Calculated properties

r²SCAN ΔSCF on r²SCAN+rVV10 geometries predicts that a Cl atom (in Cl3HOV; bonded to V; one of 2 alike) of the adsorbed product of the step O-H* + VOCl3 → O-VCl3(OH)* on (101) face of alpha-cristobalite SiO2 carrying 4.9 hydroxyls per square nanometre as single silanols (coverage 0.61 per nm²) (remark: not checked against measurements; the product may have lower forms) has an EB(Cl 2p3/2) − EB(Cl 2p3/2, Cl bonded to V in VOCl3 gas) of -1.69 eV, an initial-state term of ΔEB(Cl 2p3/2) relative to Cl attached to V in VOCl3 gas of -0.63 eV and a final-state relaxation contribution to the Cl 2p3/2 chemical shift from chlorine bonded to vanadium in the free VOCl3 molecule of -1.06 eV.

r²SCAN molecular dynamics predicts that one impact of a neutral 5 eV Cl atom on Si(100)-(2×1), with one Cl on each dimer atom (incident along the normal, on a line that passes 1.91 Å from Si 1.2 Å below the top and 0.14 Å from Si 2.5 Å below the top, slab at 0 K, depths below the host's highest atom, negative above it) (remark: one trajectory, not a mean) has a depth of the projectile at t = 299.7 fs of 0.28 angstrom.

r2SCAN predicts that an O atom (bonded to 2 In and 2 Zn; 2.51 Å from the defect) at an O vacancy with one H 2.4 Å away (charge -1; as H on metal; the missing O was bonded to 2 In, 1 Ga and 1 Zn; the metals nearest to the vacant site are In at 1.5 Å, In at 1.8 Å, Zn at 2.6 Å, Ga at 2.9 Å and Zn at 3.7 Å) in amorphous oxide with a metal composition of In:Ga:Zn = 5:1:3 (remark: not checked against measurements; a learned potential made the glass; it may ionize in a larger cell; metals trap two of the electrons, and in HSE06 such forms are almost never as stable as charge +1; without the cell's charged background, about 0.2 eV higher per unit of positive charge; with the core hole its sign may differ) has an initial-state O 1s core-level binding energy shift relative to the O average in the defect-free film of 0.24 eV and an initial-state O 1s core-level binding energy shift relative to the same atom in the defect-free structure of -0.12 eV.

HSE06 gives Be on Ga's site next to Be on Ga's site in beta-Ga2O3 (C2/m) (charge -1, spin 1/2, on the Ga site with 4 O at a mean 1.84 Å and the Ga site with 4 O at a mean 1.84 Å, about Cs symmetry, nucleus: Ga with 4 O at 1.83 to 1.87 Å, 3.45 Å from the atom with the most spin, mean of 2 alike) (remark: the isotropic part lacks core polarization) an isotropic hf interaction constant a of ⁶⁹Ga of -7.31 MHz and a ⁶⁹Ga anisotropic hyperfine parameter b (A∥ = a + 2b) of 0.43 MHz.

PBEsol on rescaled r²SCAN geometries predicts that a free-standing 0.63 nm diameter [111] nanowire of Nb3Al (Pm-3n) (16 atoms per repeat, as Al4Nb12) (remark: this method missed its lab check on elements' work functions; partly reconstructed from the ideal cut; counted from a Fermi level inside its gap) has an electron work function of 3.68 eV.

HSE06 (partly with r²SCAN force constants) + T-matrix and Boltzmann transport gives Ir at the Si position in β-trisilicon tetranitride (P6_3/m, no. 176) (charge +1, no free-carrier scattering, 1e20 defects/cm³, averaged over directions) (remark: the same calculation in r2SCAN missed its lab check on dopants that give free carriers; the defect's scattering is probably a little low; this method makes the pure crystal's conductivity far too high) a thermal resistivity increment ΔW (300 K) of 14 m K/kW.

r2SCAN predicts that a vacancy–vacancy defect pair (V_O–V_O) in ordered Hf0.5Zr0.5O2 (Pc, no. 7) (on the O site with 2 Hf + 1 Zr neighbours at a mean 2.11 Å and the O site with 2 Hf + 2 Zr neighbours at a mean 2.19 Å, net spin 1 μB at charge +3 and 0 μB at charge +2, in a metastable form at charge +3) (remark: one charge is never the lowest (negative U); the pair isn't bound at some charges; the host also self-traps holes; such values missed their lab check) has a spectral width of the emission at T = 0 K (h⁺ capture, initial q = +2) of 0.48 eV.

ωB97M-V/SMD//B3LYP-D4 predicts that the Ga-As bond oxidation intermediate of GaCl2(H2O)-AsH2 (cluster model of GaAs) with H2O2 in aqueous solution (3 further explicit waters, etchant at 1 mol/L, multistep oxidation; at this point: with the bond whole and no new group other than water on the metal after the oxidant has split) has a Wiberg index of the scissile Ga–As bond to the leaving group of 0.47 and an IAO charge q(As) of the leaving atom of 0.76 e.